- InGaZnO₄ in a low-density amorphous state at 5.53 g/cm³, O atom (neighbours Ga at 1.86 Å (which has 4 O), Zn at 1.93 Å (4 O), In at 2.05 Å (5 O)), sample 3, generated by quenching, no defect introduced: HSE06 ΔSCF on r2SCAN geometries (remark: not checked against measurements; a learned potential made the glass) core-level O 1s binding-energy shift (relative to its element's mean in the defect-free film) -0.14 eV